Computed values

Task: estimate the r²SCAN result for SnSiO4 (Cmmm) (+4.5% shear strain between [001] and [010]).
Answer: mean distance to the nearest neighbour 1.821 Å, shortest distance from Si to its first shell of neighbours 1.753 Å and longest distance from Si to its first shell of neighbours 1.904 Å

Q: What does r²SCAN give for CaS3 (Aea2, No. 41) (-2.25% biaxial strain in the (001) plane, other dimensions held)?
A: The mean distance to the nearest neighbour is 2.261 Å, the shortest distance from S to its first shell of neighbours is 2.068 Å and the longest distance from S to its first shell of neighbours is 2.068 Å.

Q: What does r²SCAN give for Mg3Cd3Se2Te4 (P3m1, No. 156) (+1% biaxial strain in the (0001) plane, other dimensions held)?
A: The mean distance to the nearest neighbour is 2.732 Å, the shortest distance from Te to its first shell of neighbours is 2.793 Å and the longest distance from Te to its first shell of neighbours is 2.856 Å.

Task: estimate the r²SCAN result for CuCd2AlSe4 (I-42m) (on the lattice of CuZn2AlSe4).
Answer: mean distance to the nearest neighbour 2.385 Å and mean distance from the Cd site to its 4 nearest neighbours 2.538 Å

Q: What does r²SCAN give for Sn3SiGe4 (Amm2, No. 38) (+1% biaxial strain in the (100) plane, other dimensions held)?
A: The mean distance to the nearest neighbour is 2.551 Å, the shortest distance from Si to its first shell of neighbours is 2.530 Å and the longest distance from Si to its first shell of neighbours is 2.621 Å.

Q: What does r²SCAN give for HfZrCSe (P-6m2, No. 187) (on the lattice of HfZrCS)?
A: The mean distance to the nearest neighbour is 2.385 Å and the mean distance from the Se site to its 6 nearest neighbours is 2.706 Å.

Q: What does r²SCAN give for Y2RuSi (P4/mmm) (on the lattice of Y2RuAl)?
A: The mean distance to the nearest neighbour is 3.016 Å and the mean distance from the Si site to its 14 nearest neighbours is 3.279 Å.

Q: What does r²SCAN+D3(BJ) give for Hf2ZrSe2Te4 (P3m1, No. 156) (+1.6% uniaxial strain along [11-20], other dimensions held)?
A: The mean distance to the nearest neighbour is 2.794 Å, the shortest distance from Te to its first shell of neighbours is 2.868 Å and the longest distance from Te to its first shell of neighbours is 2.925 Å.

Task: estimate the r²SCAN result for hawleyite (CdS) (+1.5% shear strain between [110] and [001]).
Answer: mean distance to the nearest neighbour 2.546 Å, shortest distance from S to its first shell of neighbours 2.546 Å and longest distance from S to its first shell of neighbours 2.550 Å

Q: What does r²SCAN give for Mg3ZnO4 (P-6m2) (+3% uniaxial strain along [11-20], other dimensions held)?
A: The mean distance to the nearest neighbour is 2.035 Å, the shortest distance from O to its first shell of neighbours is 2.035 Å and the longest distance from O to its first shell of neighbours is 2.137 Å.

Q: What does r²SCAN give for CdHgTeSe (Cm, No. 8) (on the lattice of MgHgTeSe)?
A: The mean distance to the nearest neighbour is 2.676 Å and the mean distance from the Cd site to its 4 nearest neighbours is 2.702 Å.

Q: What does r²SCAN give for KAlGeO4 (I-4, No. 82) (on the lattice of KAlSiO4)?
A: The mean distance to the nearest neighbour is 1.866 Å and the mean distance from the Ge site to its 4 nearest neighbours is 1.735 Å.

Q: What does r²SCAN give for ZrV5O3 (P31m) (on the lattice of ZrAg5O3)?
A: The mean distance to the nearest neighbour is 2.229 Å and the mean distance from the V site to its first shell of neighbours is 2.861 Å.

Q: What does r²SCAN+rVV10 give for W2TiSe4Te2 (P3m1, No. 156) (on the lattice of W2CrSe4Te2)?
A: The mean distance to the nearest neighbour is 2.602 Å and the mean distance from the Ti site to its 6 nearest neighbours is 2.730 Å.

Task: estimate the r²SCAN result for Ga4Pb (I4/m, No. 87) (on the lattice of Al4Pb).
Answer: mean distance to the nearest neighbour 2.836 Å and mean distance from the Ga site to its 12 nearest neighbours 3.020 Å

Task: estimate the r²SCAN result for Tl6WO12 (R-3) (on the lattice of Sc6WO12).
Answer: mean distance to the nearest neighbour 1.980 Å and mean distance from the Tl site to its 6 nearest neighbours 2.170 Å

Task: estimate the r²SCAN result for HfTi2 (P6/mmm, No. 191) (on the lattice of HfZr2).
Answer: mean distance to the nearest neighbour 2.970 Å and mean distance from the Ti site to its 11 nearest neighbours 3.150 Å

Task: estimate the GGA-PBEsol result for CdPbSnSe3 (P3m1) (on the lattice of MgPbSnSe3).
Answer: mean distance to the nearest neighbour 2.895 Å and mean distance from the Cd site to its 6 nearest neighbours 2.828 Å

Q: What does GGA-PBEsol give for LaInSe3 (P2_1/m, No. 11) (on the lattice of YInSe3)?
A: The mean distance to the nearest neighbour is 2.695 Å and the mean distance from the La site to its 6 nearest neighbours is 2.939 Å.

Task: estimate the r²SCAN result for Rb4AuI2Cl (P2/m, No. 10) (on the lattice of Cs4AuI2Cl).
Answer: mean distance to the nearest neighbour 3.663 Å and mean distance from the Rb site to its 6 nearest neighbours 3.731 Å

Q: What does HSE06+D3 give for Sn3S2Se4 (P-3m1, No. 164) (+4.5% biaxial strain in the (0001) plane, other dimensions held)?
A: The mean distance to the nearest neighbour is 2.692 Å, the shortest distance from S to its first shell of neighbours is 2.643 Å and the longest distance from S to its first shell of neighbours is 2.643 Å.

Q: What does r²SCAN give for Al3B2P3Sb2 (R3m, No. 160) (on the lattice of Al3B2P3As2)?
A: The mean distance to the nearest neighbour is 2.170 Å.

Task: estimate the r²SCAN result for CsCdSb (P4/nmm, No. 129) (on the lattice of CsCdAs).
Answer: mean distance to the nearest neighbour 3.143 Å and mean distance from the Sb site to its 4 nearest neighbours 2.902 Å

Q: What does r²SCAN give for Zr2MoAu (Fm-3m, No. 225) (+3% biaxial strain in the (001) plane, other dimensions held)?
A: The mean distance to the nearest neighbour is 2.973 Å, the shortest distance from Au to its first shell of neighbours is 2.973 Å and the longest distance from Au to its first shell of neighbours is 2.973 Å.